{"compound": "freestanding (101)-oriented HfO2 thin film 8 cation layers thick, cut from the ferroelectric orthorhombic Pca2_1 phase", "system": "polar axis: c, adsorbed NH3: 3 per face, cell area: 36 Å²", "method": "LDA on r²SCAN+rVV10 geometries", "remark": "not checked against measurements; includes the effect of the field from its faces' net charge; the bare film is only metastable; it may have no barrier to the lower form; only metastable", "average adsorption energy E_ads per NH3 molecule, referenced to the clean slab (negative if favourable) [eV]": -1.365}
{"compound": "freestanding (101)-oriented Hf0.5Zr0.5O2 thin film 8 cation layers thick, cut from the ferroelectric orthorhombic Pca2_1 phase", "system": "spontaneous polarization along c, Hf/Zr/Hf/Zr plane sequence, top and bottom surfaces each with 3 NH3 added per 37 Å²", "method": "PBEsol on r²SCAN+rVV10 geometries", "remark": "not checked against measurements; includes the effect of the field from its faces' net charge; the bare film is only metastable; it may have no barrier to the lower form; only metastable", "average adsorption energy E_ads per NH3 molecule, referenced to the clean slab (negative if favourable) [eV]": -1.014}
{"compound": "freestanding (001)-oriented ZrO2 thin film 6 cation layers thick, cut from the ferroelectric orthorhombic Pca2_1 phase", "system": "1 HCl added per 27 Å² cell on each of the two surfaces, polar c axis, (+) and (−) faces those of the as-cut slab", "method": "r²SCAN+rVV10", "remark": "not checked against measurements; the film left that phase as it relaxed, and what it became depends on the search; rough, as the bare film leaves this phase", "average adsorption energy E_ads per HCl molecule, referenced to the clean slab (negative if favourable) [eV]": -2.137}